Simulation summary

## Ca2 O4 Pt1 [Cmmm], at 3 GPa
DD-PBE0 results
computed band gap Eg: 3.7 eV

## Bi1 Mo1 N3 [Ama2]
rSCAN results
computed band gap Eg: 0.8 eV

## VCoGe [F-43m]
TASK results
computed band gap Eg: 1.0 eV

## Mo3 Se3 Te5 W1 [P3m1], +1.5% biaxial strain in the (0001) plane
HSE03 results
computed band gap Eg: 0.2 eV

## PtPd2Cu9 [P4/mmm]
DFT-r2SCAN results
computed band gap Eg: 0.0 eV

## Al1 Ni6 Tl3 Y2 [C2/m], +3% biaxial strain in the (100) plane, other dimensions held
MS0 results
computed band gap Eg: 0.0 eV

## Cu1 Mo1 Ti6 [Cmmm]
DFT-HSE06 results
computed band gap Eg: 0.0 eV

## C2 Mg1 N4 Zn1 [R3̄m]
evGW0@r2SCAN results
computed band gap Eg: 5.3 eV

## Hf1 S3 Te3 Zr2 [Cm], -1.2% biaxial strain in the (001) plane
DFT (LDA) results
computed band gap Eg: 0.0 eV

## C2N2O6S2 [C2/c], at 3 GPa
DFT (LDA) results
computed band gap Eg: 3.6 eV

## Al2 O5 Si1 [Pnnm], at 16 GPa
GW (G0W0@HSE06) results
computed band gap Eg: 8.6 eV
experimental value: Al2 O5 Si1 (andalusite, Pnnm) at ambient pressure: band gap 9.2 eV (300 K, normal-incidence specular reflectance)

## Cd3BeSSe3 [P3m1]
SCAN0 results
computed band gap Eg: 2.7 eV

## Pt1 Se1 Ta2 Te5 [Cm]
DFT-HSE06 results
computed band gap Eg: 0.0 eV

## C₂H₆Zn [P2₁/c]
HSE12s results
computed band gap Eg: 5.6 eV

## Ba1 Ca1 Cd1 Sb2 [Cmc2₁], +3% uniaxial strain along [100]
DFT-HSE06 results
computed band gap Eg: 0.5 eV

## Al6 Ni1 Rh5 [Cmmm]
HSE12 results
computed band gap Eg: 0.0 eV